tetragonal rutile tin dioxide, hydrogen-gallium pair (H_i–Ga_Sn), charge +1, spin 1/2, about C1 symmetry, nucleus: Sn with 6 O at 2.03 to 2.22 Å, 4.9 Å from the atom with the most spin by DD-PBE0 on HSE06 geometries => N↑ − N↓ in the atom's Voronoi cell 0.000 electrons
monoclinic HfO2 (space group P21/c), In on Hf's site next to Nb on Hf's site, charge +1, spin 1/2, about C1 symmetry, nucleus: Hf with 7 O at 2.04 to 2.23 Å, 2.23 Å from the atom with the most spin by DD-PBE0 on HSE06 geometries => N↑ − N↓ in the atom's Voronoi cell -0.012 electrons
monoclinic ZrO2 (space group P21/c), Cl on O's site next to Sc on Zr's site, charge -1, spin 1/2, on the O site with 3 Zr at a mean 2.09 Å, about C1 symmetry, nucleus: Zr with 7 O at 2.05 to 2.30 Å, 5.6 Å from the atom with the most spin by PBEsol on HSE06 geometries => N↑ − N↓ in the atom's Voronoi cell 0.009 electrons
zinc-blende indium phosphide (space group F-43m), interstitial hydrogen (H_i), charge 0, spin 1/2, about C3v symmetry, nucleus: In with 4 P at 2.55 to 2.56 Å, 4.23 Å from the atom with the most spin, mean of 3 alike by DFT-HSE06 (remark: this charge is never the stable one) => N↑ − N↓ in the atom's Voronoi cell 0.018 electrons, atomic s spin population ρs (PAW sphere) 0.006 electrons, net p-electron spin within the atom's projector augmented-wave sphere 0.009 electrons, d contribution to the site's PAW-sphere spin magnetisation 0.003 electrons
diamond-cubic germanium (space group Fd-3m), substitutional copper (CuGe), at the measured lattice, charge -2, spin 1/2, about Cs symmetry, nucleus: Ge with 4 Ge at 2.45 to 2.46 Å, 4.1 Å from the atom with the most spin, mean of 2 alike by DFT-HSE06 (remark: probably depends on the cell's size; sensitive to the k-mesh) => N↑ − N↓ in the atom's Voronoi cell 0.030 electrons, atomic s spin population ρs (PAW sphere) 0.002 electrons, net p-electron spin within the atom's projector augmented-wave sphere 0.018 electrons, d contribution to the site's PAW-sphere spin magnetisation 0.001 electrons
cubic Y2O3 (space group Ia-3), N on O's site next to a vacancy of O, charge +2, spin 1/2, about C1 symmetry, nucleus: Y with 4 O at 2.16 to 2.24 Å and 1 N at 2.21 Å, 2.21 Å from the atom with the most spin by r²SCAN on HSE06 geometries => N↑ − N↓ in the atom's Voronoi cell 0.027 electrons
wurtzite gallium nitride (space group P6_3mc), fluorine-manganese pair (F_i–Mn_Ga), charge +2, spin 1/2, about Cs symmetry, nucleus: Ga with 4 N at 1.93 to 1.99 Å, 3.19 Å from the atom with the most spin, mean of 2 alike by DD-PBE0 on HSE06 geometries (remark: may be spin-contaminated) => N↑ − N↓ in the atom's Voronoi cell 0.008 electrons
4H-silicon carbide (space group P6_3mc), rhenium replacing silicon (ReSi), 4H polytype, charge +1, spin 1, on the quasi-cubic site of Si, about C3v symmetry, nucleus: C with 4 Si at 1.88 Å, 4.82 Å from the atom with the most spin, mean of 3 alike by r²SCAN on HSE06 geometries => N↑ − N↓ in the atom's Voronoi cell 0.006 electrons
monoclinic gallium oxide, bismuth replacing gallium (BiGa), charge +1, spin 1/2, on the Ga site with 6 O at a mean 2.00 Å, about Cs symmetry, nucleus: Bi with 6 O at 2.14 to 2.25 Å, part of the defect and with the most spin by DD-PBE0 on HSE06 geometries => N↑ − N↓ in the atom's Voronoi cell 0.217 electrons
diamond cubic silicon (space group Fd-3m), oxygen-tellurium pair (O_i–Te_Si), charge +1, spin 1/2, about Cs symmetry, nucleus: Te with 4 Si at 2.58 to 2.68 Å, part of the defect, 2.68 Å from the atom with the most spin by PBEsol on HSE06 geometries (remark: probably depends on the cell's size) => N↑ − N↓ in the atom's Voronoi cell 0.025 electrons
HfZrO4 (space group Pc), W on Hf's site next to a vacancy of Zr, polar orthorhombic phase, Hf and Zr in alternate (001) planes, charge -1, spin 1/2, about C1 symmetry, nucleus: W with 7 O at 1.82 to 2.38 Å, part of the defect, 4.86 Å from the atom with the most spin by DD-PBE0 on HSE06 geometries (remark: this charge is never the stable one) => N↑ − N↓ in the atom's Voronoi cell 0.000 electrons
zinc-blende gallium phosphide, osmium replacing gallium (OsGa), charge 0, spin 1/2, about C3v symmetry, nucleus: P with 1 Os at 2.30 Å and 3 Ga at 2.37 Å, 2.3 Å from the atom with the most spin by DFT-HSE06 => N↑ − N↓ in the atom's Voronoi cell 0.111 electrons, atomic s spin population ρs (PAW sphere) 0.005 electrons, net p-electron spin within the atom's projector augmented-wave sphere 0.042 electrons, d contribution to the site's PAW-sphere spin magnetisation 0.002 electrons
β-silicon nitride, rhenium replacing silicon (ReSi), charge +2, spin 1/2, about Cs symmetry, nucleus: Re with 4 N at 1.84 to 1.87 Å, part of the defect and with the most spin by DFT-HSE06 => N↑ − N↓ in the atom's Voronoi cell 0.662 electrons, atomic s spin population ρs (PAW sphere) 0.008 electrons, net p-electron spin within the atom's projector augmented-wave sphere 0.004 electrons, d contribution to the site's PAW-sphere spin magnetisation 0.674 electrons
bixbyite indium oxide (space group Ia-3), gold replacing indium (AuIn), charge +1, spin 1/2, on the In site with 6 O at a mean 2.18 Å, about Ci symmetry, nucleus: In with 6 O at 2.13 to 2.23 Å, 3.87 Å from the atom with the most spin, mean of 2 alike by DD-PBE0 on HSE06 geometries (remark: this charge is never the stable one) => N↑ − N↓ in the atom's Voronoi cell 0.002 electrons
hexagonal lanthanum oxide, hafnium-fluorine pair (HfLa–FO), charge -1, spin 1/2, on the O site with 6 La at a mean 2.73 Å, about C1 symmetry, nucleus: La with 6 O at 2.35 to 2.91 Å and 1 F at 2.76 Å, with the most spin by r²SCAN on HSE06 geometries (remark: the cell is far too small for this state) => N↑ − N↓ in the atom's Voronoi cell 0.123 electrons
rock-salt magnesium oxide, nitrogen-fluorine pair (NO–FO), charge +1, spin 1/2, about C2 symmetry, nucleus: F with 6 Mg at 2.17 to 2.25 Å, part of the defect, 2.98 Å from the atom with the most spin by r²SCAN on HSE06 geometries => N↑ − N↓ in the atom's Voronoi cell -0.002 electrons